First-principles data

Formula & Space group & System & Theory & Remark & Result & experiment \\
\hline
Ta$_2$Co & I4/mcm & - & BLYP & - & calculated E$_{gap}$ 0.00 eV & band gap 0 eV (C16, a metal, no gap) \\
Sr2Au4ZnAgAl4 & C2/m & at 2 GPa & WC & - & N(E) within ~0.4 eV of E$_F$ 0.349 states/eV per atom & - \\
PdNiGe & P4/nmm & -1.5% equibiaxial strain in (110) & PET-OMAD-S (machine-learned potential) & - & lowest zone-center optical phonon frequency (negative if imaginary) 85.25 cm-1 & - \\
InAlPAs & R3m & +3% equibiaxial strain in (0001) & r2SCAN meta-GGA & - & calculated direct band gap 1.317 eV & - \\
Mg5SeTe4 & I-4m2 & -2% biaxial strain in the (001) plane & PBEsol+D3 & - & strain energy 2.941 meV per atom; mean in-plane stress σ$_∥$ (positive = tensile) -0.752 GPa & - \\
Na$_2$Li$_2$TiO$_4$ & C2/m & - & DFT (PBEsol) & doubtful & harmonic mean of the directional hole effective masses 1.257 m_0 & - \\
LaTiAu$_2$Ga & I$\bar{4}$m2 & - & optB86b-vdW & - & formation energy from the elements -0.58 eV/atom & - \\
BiAlPAs & P$\bar{4}$m2 & - & r2SCAN meta-GGA & - & calculated density 5.164 g cm⁻³; mean nearest-neighbor separation 2.526 Å; a-axis length 4.152 Å; c-axis lattice parameter 12.76 Å; average distance from the Bi site to its 4 nearest neighbors 2.824 Å & - \\
Mg$_2$ScAl & P4/mmm & - & rVV10 & - & average volume per atom 20.5 Å³ per atom & - \\
Mg$_2$ScTaO$_6$ & R3 & +0.75% equibiaxial strain in (0001) & DFT (PBEsol) & - & average volume per atom 11.0 Å³ per atom & - \\
Ba$_4$PbTe$_5$ & I4/mmm & - & rev-vdW-DF2 & without LO-TO splitting & highest Γ-point phonon frequency 127 cm-1 & - \\
Rb$_3$K$_3$OTe$_2$ & Fmm2 & - & DFT-LDA & - & average volume per atom 32.3 Å³ per atom & - \\
Cd$_3$Zn$_2$Te$_5$ & R3m & - & DFT (PBEsol) & - & formation energy from the elements -0.37 eV/atom & - \\
NbHfCN & R3m & - & r2SCAN meta-GGA & - & calculated density 10.72 g cm⁻³; mean nearest-neighbor separation 2.242 Å; a-axis length 3.188 Å; c-axis lattice parameter 15.70 Å; average distance from the Hf site to its 6 nearest neighbors 2.263 Å & - \\
TaNb$_2$Mn & Immm & keeping the HfNb$_2$Mn lattice & r2SCAN meta-GGA & - & mean nearest-neighbor separation 2.744 Å; average distance from the Ta site to its 14 nearest neighbors 2.990 Å & - \\
Ta4GeC2P & P-6m2 & - & PET-OMAD-S (machine-learned potential) & - & lowest zone-center optical phonon frequency (negative if imaginary) 82.79 cm-1 & - \\
ScNiMg & P$\bar{6}$2m & - & r²SCAN+rVV10 & - & formation energy from the elements -0.23 eV/atom & - \\
Zn3V2O8 & P-1 & - & r2SCAN meta-GGA & without LO-TO splitting & highest Γ-point phonon frequency 908 cm-1 & - \\
Mo$_2$PtNi & Pmm2 & - & r2SCAN meta-GGA & - & a-axis length 2.684 Å; b 4.357 Å; c-axis lattice parameter 4.834 Å; calculated density 13.09 g cm⁻³; mean nearest-neighbor separation 2.674 Å & - \\
aluminum monoxycarbide & R$\bar{3}$m & +3% equibiaxial strain in (11$\bar{2}$0) & r2SCAN meta-GGA & - & average volume per atom 10.4 Å³ per atom & - \\
Rb$_2$CsRhF$_6$ & Fm$\bar{3}$m & - & PET-OMat-S+D3(BJ) (machine-learned potential) & - & average volume per atom 21.1 Å³ per atom & - \\
Be$_3$Zn$_5$S$_8$ & P3m1 & - & r2SCAN meta-GGA & - & calculated direct band gap 3.343 eV & - \\
Li$_2$TiN$_2$ & P$\bar{3}$m1 & - & r2SCAN meta-GGA & - & a-axis length 3.065 Å; c-axis lattice parameter 5.372 Å; calculated density 3.411 g cm⁻³; mean nearest-neighbor separation 1.991 Å; shortest Ti nearest-neighbour distance 2.104 Å; distance from titanium to the furthest atom in its first coordination sphere 2.104 Å & - \\
BaMg$_2$As$_2$O$_8$ & R$\bar{3}$ & P = 1.5 GPa & r2SCAN meta-GGA & without LO-TO splitting & highest Γ-point phonon frequency 915 cm-1 & - \\
WSnS$_2$Se$_2$ & P$\bar{3}$m1 & - & rVV10 & - & lowest zone-center optical phonon frequency (negative if imaginary) 27.18 cm-1 & - \\
LaCo$_3$Pd$_2$ & Cmmm & -1% uniaxial deformation along [010] & MACE-MPA-0 (machine-learned potential) & without LO-TO splitting & highest Γ-point phonon frequency 237 cm-1 & - \\
Sn$_4$SiGe$_5$ & Imm2 & - & SevenNet-l3i5 (machine-learned potential) & - & longitudinal sound speed in the polycrystalline material 3.950 km/s; transverse elastic wave velocity in the polycrystal 1.830 km/s; Debye characteristic temperature from elastic data 203.2 K & - \\
Al$_3$BAs$_4$ & R3m & - & r²SCAN+rVV10 & - & calculated direct band gap 0.665 eV & - \\
Zn2SeTe & Pmn21 & - & r2SCAN meta-GGA & - & lowest zone-center optical phonon frequency (negative if imaginary) 52.95 cm-1; direction-averaged lattice contribution to the thermal conductivity at 300 K 10.58 W/mK; orientation-averaged phonon thermal conductivity at 300 K for isotopically pure material 11.02 W/mK & - \\
PbBi$_2$O$_4$ & R$\bar{3}$m & - & r²SCAN+rVV10 & - & calculated density 8.450 g cm⁻³; mean nearest-neighbor separation 2.182 Å; a-axis length 3.958 Å; c-axis lattice parameter 29.95 Å; average distance from the Pb site to its 6 nearest neighbors 2.580 Å & - \\
V2TaSn & Cmcm & -2.25% biaxial strain in the (001) plane & PET-OMat-S (machine-learned potential) & - & average volume per atom 16.0 Å³ per atom & - \\
AcGaF$_6$ & R$\bar{3}$m & - & HSE06 hybrid DFT & - & lowest zone-center optical phonon frequency (negative if imaginary) -35.34 cm-1 & - \\